Simulation summary

[r2SCAN+rVV10] InGa2Sb3 in Cc, (021) surface, Ga-terminated, with Sb beneath and, on the other side, Sb-terminated, with Ga beneath: averaged surface energy E_surf = 0.71 J m-2, mean surface stress (fxx + fyy)/2 (tension positive) = 0.5 N/m